Calculated properties

Ga(Si) in TaSiAs in P4/nmm (1 in every 8 substituted) was studied in AM05 (remark: doubtful: it includes the strain energy of another functional's geometry), where its energy of substitution equals 0.5 eV. In(Al) (next to 7 Al and 7 Co) in Co7Al9 in Pm-3m (1 in every 18 substituted) was studied in SevenNet-0 (machine-learned potential), where its energy of substitution equals 1.5 eV. Within DFT-PBEsol, Ni(Mo) in C15 ZrMo2 in Fd-3m (1 in every 16 substituted) is found to have an energy of substitution of 0.3 eV. W(Mo) (site 2 of 2) in delta-molybdenum mononitride in P63mc (1 in every 16 substituted) was studied in PET-OMat-S (machine-learned potential), where its energy of substitution equals 0.4 eV. Ta(Mo) (site 3 of 3) in ordered W0.25Mo0.75S2 in Pmm2 (1 in every 6 substituted) was studied in MACE-MPA-0+D3(BJ) (machine-learned potential), where its energy of substitution equals -0.4 eV. I(Se) (site 1 of 3) in Sb2As2Se3Te3 in Cm (1 in every 9 substituted) was studied in PBE+D3(BJ), where its energy of substitution equals 0.3 eV. Within DFT-PBEsol, vanadium substituting for tungsten (site 2 of 4) in ordered WGe0.75Si1.25 in Cm (1 in every 12 substituted) is found to have an energy of substitution of -0.6 eV. Si(P) in Mg2SnPCl3 in P4/mmm (1 in every 4 substituted) was studied in MACE-MPA-0 (machine-learned potential), where its energy of substitution equals 1.5 eV. Te(Sb) in Ga3PAsSb in P3m1 (1 in every 4 substituted) was studied in SevenNet-0 (machine-learned potential), where its energy of substitution equals -0.4 eV. Within DFT-PBE, Ge(In) in bct indium (1 in every 27 substituted) (remark: doubtful: it includes the strain energy of another functional's geometry) is found to have an energy of substitution of 0.5 eV. Ni substituting for Ru in FeSi-type RuSi in P213 (1 in 32) was studied in PET-OMat-S (machine-learned potential), where its energy of substitution equals 0.2 eV. F(O) (next to 2 Ti) in Ba2TiNbO6 in Cmmm (1 in every 18 substituted) was studied in r2SCAN+D3(BJ) (remark: doubtful: it includes the strain energy of another functional's geometry), where its energy of substitution equals -0.3 eV. Within SevenNet-0 (machine-learned potential), F(O) (5-fold site) in Ti4O5 in I4/m (1 in every 20 substituted) is found to have an energy of substitution of 1.0 eV. Within MACE-MPA-0 (machine-learned potential), C(N) in Ga2NP in P-4m2 (1 in every 8 substituted) is found to have an energy of substitution of 1.6 eV. Within RPBE, I substituting for Se (2-fold site) in LiPSe2 in Cc (under +2.4% of biaxial strain in the (100) plane (on the ordered crystal's own axes), 1 in 16) (remark: doubtful: it includes the strain energy of another functional's geometry) is found to have an energy of substitution of 1.0 eV. Within DFT-PBEsol, Hg(Au) in PtAu in P-6m2 (1 in every 18 substituted) is found to have an energy of substitution of -0.2 eV. Si(As) in RbKAs2F12 in P-1 (1 in every 4 substituted) was studied in PET-OMat-S+D3(BJ) (machine-learned potential), where its energy of substitution equals -2.6 eV. Within r2SCAN+D3(BJ), F(O) (site 1 of 4) in CdSn5O6 in Pmm2 (1 in every 12 substituted) is found to have an energy of substitution of -0.7 eV. Al(Pt) in PtHg2GaPb2 in R-3m (1 in every 4 substituted) was studied in DFT-PBE, where its energy of substitution equals 1.0 eV. Within DFT-PBEsol, In(Cd) in ordered Cd0.5Zn0.5Se in R3m (1 in every 7 substituted) (remark: doubtful: it includes the strain energy of another functional's geometry) is found to have an energy of substitution of 0.9 eV. Within SevenNet-0 (machine-learned potential), Sr(La) in pyrochlore lanthanum dititanate in Fd-3m (1 in every 8 substituted) is found to have an energy of substitution of 2.3 eV. Al(Ge) in ordered Ge1.5Si1.5N4 in P-6 (1 in every 6 substituted) was studied in PET-OMat-S+D3(BJ) (machine-learned potential), where its energy of substitution equals -1.5 eV. Cd(Na) (site 1 of 2) in sodium octafluoroprotactinate(V) (Na3PaF8) in I4/mmm (1 in every 6 substituted) was studied in DFT-PBEsol (remark: doubtful), where its energy of substitution equals 3.3 eV. Ag(Zn) (site 2 of 5) in MgZn5O6 in P3m1 (1 in every 15 substituted) was studied in MACE-MPA-0 (machine-learned potential), where its energy of substitution equals 3.2 eV.